DFT results

Calculations on the reaction Mo(NtBu)2(NMe2)2 → MoC12H30N4* (in which the surface's N-Si bond parts; Mo(NtBu)2(NMe2)2 = bis(tert-butylimido)bis(dimethylamido)molybdenum) on amorphous Si3N4 with surface densities of 4.3 NH2 and 4.3 NH per nm² (2.33 nm² surface unit cell, gas-phase pressure of 10 Pa) with transition-state theory on ωB97M-V//r2SCAN+rVV10 (remark: r2SCAN+rVV10 missed its lab check on sticking probabilities; its edge-sharing tetrahedra may be unusually reactive; one patch of a glass that a learned potential made; other bonds change too; the slab has a lower form; with estimated vibrations) yield a log10 of the net rate per site in s⁻¹, ignoring competing reactions (150 °C) of -7.4, a log10 of the net rate per site in s⁻¹, ignoring competing reactions (250 °C) of -7.0, a log10 of the net rate per site in s⁻¹, ignoring competing reactions (350 °C) of -6.7 and a log10 of the net rate per site in s⁻¹, ignoring competing reactions (450 °C) of -6.5. Calculations on the reaction WF6 → WF5* + F* at a full inhibitor layer of (dimethylamino)trimethylsilane (bound by SiMe3(NMe2) + H* → SiC3H9* + C2H7N; 2.8 per nm²) on amorphous SiO2 with 4.1×10¹⁴ OH/cm² (1.45 nm² surface unit cell, gas-phase pressure of 10 Pa) with transition-state theory on rev-vdW-DF2//r2SCAN+rVV10 (remark: not checked against measurements; from a constrained structure, not a true saddle; includes a rearrangement of the surface; one patch of a glass that a learned potential made; the product can fall back, so it assumes a further step that takes 1 s; the slab has a lower form; with estimated vibrations) yield a log10 of the net rate per site in s⁻¹, ignoring competing reactions (250 °C) of -21.7, a log10 of the net rate per site in s⁻¹, ignoring competing reactions (400 °C) of -20.0 and a log10 of the net rate per site in s⁻¹, ignoring competing reactions (550 °C) of -19.0. Calculations on the reaction HfCp(NMe2)3 → C11H22HfN3* + H* (by C-H scission; HfCp(NMe2)3 = (cyclopentadienyl)tris(dimethylamido)hafnium) at a full inhibitor layer of butanoic acid (bound by nPrCOOH → C4H7O* + O* + ½ H2; 4.0 per nm²), less one molecule per cell, on bare W(110) (1.48 nm² cell, gas at 10 Pa) with transition-state theory on optB88-vdW//r2SCAN+rVV10 (remark: not checked against measurements; assumes that the H is carried off; with estimated vibrations) yield a log10 of the net rate per site in s⁻¹, ignoring competing reactions (150 °C) of 3.3, a log10 of the net rate per site in s⁻¹, ignoring competing reactions (250 °C) of 1.6 and a log10 of the net rate per site in s⁻¹, ignoring competing reactions (350 °C) of 0.2. Calculations on the reaction O-H* + InCp → O-In* + CpH (InCp = (cyclopentadienyl)indium) on amorphous Al2O3 with 7.2 OH per nm² (1.11 nm² cell, gas at 10 Pa) with transition-state theory on ωB97M-V//r2SCAN+rVV10 (remark: r2SCAN+rVV10 missed its lab check on sticking probabilities; one patch of a glass that a learned potential made; the adsorbed molecule has a nearly broken bond; the slab has a lower form) yield a log10 of the net rate per site in s⁻¹, ignoring competing reactions (150 °C) of 0.3, a log10 of the net rate per site in s⁻¹, ignoring competing reactions (250 °C) of 0.3, a log10 of the net rate per site in s⁻¹, ignoring competing reactions (350 °C) of 0.4 and a log10 of the net rate per site in s⁻¹, ignoring competing reactions (450 °C) of 0.4. With transition-state theory on optB88-vdW//r2SCAN+rVV10, we obtain for the reaction O-H* + SiMe3(NMe2) → O-SiMe3* + HNMe2 (SiMe3(NMe2) = (dimethylamino)trimethylsilane) on amorphous HfO2 with 6.7 OH per nm² (1.19 nm² cell, gas at 10 Pa) (remark: r2SCAN+rVV10 missed its lab check on sticking probabilities; one patch of a glass that a learned potential made; other bonds change too) a log10 of the net rate per site in s⁻¹, ignoring competing reactions (150 °C) of 0.5, a log10 of the net rate per site in s⁻¹, ignoring competing reactions (250 °C) of -0.3, a log10 of the net rate per site in s⁻¹, ignoring competing reactions (350 °C) of -0.8 and a log10 of the net rate per site in s⁻¹, ignoring competing reactions (450 °C) of -1.1. With transition-state theory on r2SCAN+rVV10, we obtain for the reaction Hhfac → hfac* + H* (by O-H scission; Hhfac = hexafluoroacetylacetone (enol)) on clean ruthenium (0001) surface (1.01 nm² surface unit cell, gas-phase pressure of 10 Pa) (remark: this method missed its lab check on sticking probabilities; with estimated vibrations) a log10 of the net rate per site in s⁻¹, ignoring competing reactions (150 °C) of 4.2, a log10 of the net rate per site in s⁻¹, ignoring competing reactions (250 °C) of 4.2, a log10 of the net rate per site in s⁻¹, ignoring competing reactions (350 °C) of 4.2 and a log10 of the net rate per site in s⁻¹, ignoring competing reactions (450 °C) of 4.1.